Computed values

| Crystal | Case | Functional | Remark | Initial-state Ga 1s binding-energy shift (relative to its element's mean in the defect-free film) [eV] | Initial-state Ga 1s binding-energy shift (relative to the same atom without the defect) [eV] |
|---|---|---|---|---|---|
| amorphous In-Ga-Zn-O (In:Ga:Zn = 1:2:1) | Ga atom (bonded to 5 O; to 6 O without the defect; 2.77 Å from the defect) at interstitial H (charge +1; as a hydroxyl; nearest metals Ga at 2.4 Å, Ga at 2.8 Å, Ga at 2.8 Å, Zn at 2.8 Å and Ga at 2.9 Å) | r2SCAN | not checked against measurements; a learned potential made the glass; includes a lasting rearrangement of the glass; without the cell's charged background, about 0.2 eV higher per unit of positive charge; with the core hole its sign may differ | -0.04 | 0.15 |
| amorphous In-Ga-Zn-O (In:Ga:Zn = 1:3:2) | Ga atom (bonded to 4 O; 2.88 Å from the defect) at an O vacancy (charge 0; the missing O was bonded to 2 Ga and 1 Zn; nearest metals Ga at 1.5 Å, Ga at 1.5 Å, Zn at 2.0 Å, Ga at 2.9 Å and Zn at 3.5 Å) | r2SCAN | not checked against measurements; a learned potential made the glass; with the core hole its sign may differ | -0.01 | 0.06 |
| amorphous In-Ga mixed oxide with a molar In-to-Ga ratio of 1:1 | Ga atom (bonded to 5 O; 3.98 Å from the defect) at an O vacancy (charge +2; the missing O was bonded to 1 In and 2 Ga; nearest metals Ga at 1.8 Å, In at 1.9 Å, Ga at 2.9 Å, Ga at 3.2 Å and In at 3.7 Å) | r2SCAN | not checked against measurements; a learned potential made the glass; without the cell's charged background, about 0.2 eV higher per unit of positive charge; with the core hole its sign may differ | 0.05 | -0.09 |
| amorphous Ga-Zn mixed oxide with a molar Ga-to-Zn ratio of 5:1 | Ga atom (bonded to 4 O; 3.61 Å from the defect) at an O vacancy (charge 0; the missing O was bonded to 1 Ga and 2 Zn; nearest metals Ga at 1.5 Å, Zn at 1.6 Å, Zn at 2.5 Å, Ga at 3.2 Å and Ga at 3.5 Å) | r2SCAN | not checked against measurements; a learned potential made the glass; with the core hole its sign may differ | -0.17 | 0.10 |
| amorphous Ga-Zn oxide (Ga:Zn = 1:2) | Ga atom (bonded to 5 O; 3.47 Å from the defect) at an O vacancy (charge 0; the missing O was bonded to 1 Ga and 2 Zn; nearest metals Ga at 1.5 Å, Zn at 1.5 Å, Zn at 2.1 Å, Ga at 3.2 Å and Zn at 3.4 Å) | r2SCAN | not checked against measurements; a learned potential made the glass; with the core hole its sign may differ | -0.06 | -0.11 |
| amorphous In-Ga oxide (In:Ga = 1:5) | Ga atom (bonded to 5 O; 3.56 Å from the defect) at interstitial H (charge -1; as H on metal; nearest metals Ga at 1.5 Å, Ga at 2.7 Å, Ga at 2.9 Å, In at 3.2 Å and Ga at 3.3 Å) | r2SCAN | not checked against measurements; a learned potential made the glass; usually not the lowest form at this charge; includes a lasting rearrangement of the glass; without the cell's charged background, about 0.2 eV higher per unit of positive charge; with the core hole its sign may differ | 0.05 | -0.05 |
| amorphous In-Ga-Zn-O (In:Ga:Zn = 1:4:1) | Ga atom (bonded to 5 O; 3.62 Å from the defect) at an O vacancy (charge +2; the missing O was bonded to 3 Ga; nearest metals Ga at 2.4 Å, Ga at 2.8 Å, Ga at 2.9 Å, Ga at 3.2 Å and Ga at 3.3 Å) | r2SCAN | not checked against measurements; a learned potential made the glass; includes a lasting rearrangement of the glass; without the cell's charged background, about 0.2 eV higher per unit of positive charge; with the core hole its sign may differ | -0.32 | 0.13 |
| amorphous Ga-Zn mixed oxide with a molar Ga-to-Zn ratio of 2:1 | Ga atom (bonded to 4 O; 3.65 Å from the defect) at an O vacancy (charge +2; the missing O was bonded to 2 Ga and 1 Zn; nearest metals Ga at 2.3 Å, Zn at 2.3 Å, Ga at 2.4 Å, Ga at 3.1 Å and Ga at 3.4 Å) | r2SCAN | not checked against measurements; a learned potential made the glass; without the cell's charged background, about 0.2 eV higher per unit of positive charge; with the core hole its sign may differ | 0.41 | 0.61 |
| amorphous In-Ga mixed oxide with a molar In-to-Ga ratio of 1:2 | Ga atom (bonded to 4 O; 3.53 Å from the defect) at an O vacancy holding one H (charge +1; as H on metal; the missing O was bonded to 2 In and 1 Ga; nearest metals Ga at 1.9 Å, In at 2.7 Å, Ga at 3.0 Å, Ga at 3.2 Å and In at 3.2 Å) | r2SCAN | not checked against measurements; a learned potential made the glass; without the cell's charged background, about 0.2 eV higher per unit of positive charge; with the core hole its sign may differ | -0.36 | 0.09 |
| a-InGaZnO4 model prepared by cooling at 3 K/ps | Ga atom (bonded to 4 O; to 5 O without the defect; 2.43 Å from the defect) at an O vacancy (charge +2; the missing O was bonded to 2 Ga and 2 Zn; nearest metals Ga at 2.1 Å, Zn at 2.2 Å, Zn at 2.3 Å, Ga at 2.4 Å and In at 3.4 Å) | r2SCAN | not checked against measurements; a learned potential made the glass; without the cell's charged background, about 0.2 eV higher per unit of positive charge; with the core hole its sign may differ | -0.14 | 0.18 |
| Ga2O3 in the amorphous state | Ga atom (bonded to 4 O; 3.21 Å from the defect) at an O vacancy with one H 2.1 Å away (charge -1; as H on metal; the missing O was bonded to 3 Ga; the metals nearest to the vacant site are Ga at 1.4 Å, Ga at 1.6 Å, Ga at 2.2 Å, Ga at 3.2 Å and Ga at 3.6 Å) | r2SCAN | not checked against measurements; a learned potential made the glass; metals trap two of the electrons; without the cell's charged background, about 0.2 eV higher per unit of positive charge; with the core hole its sign may differ | -0.25 | -0.26 |
| amorphous Ga-Zn mixed oxide with a molar Ga-to-Zn ratio of 1:1 | Ga atom (bonded to 4 O; 3.46 Å from the defect) at an O vacancy holding two H (charge +2; as one H on metal and a hydroxyl; the missing O was bonded to 2 Ga and 1 Zn; nearest metals Ga at 1.5 Å, Zn at 2.4 Å, Ga at 2.5 Å, Zn at 3.1 Å and Zn at 3.3 Å) | r2SCAN | not checked against measurements; a learned potential made the glass; without the cell's charged background, about 0.2 eV higher per unit of positive charge; with the core hole its sign may differ | 0.23 | 0.52 |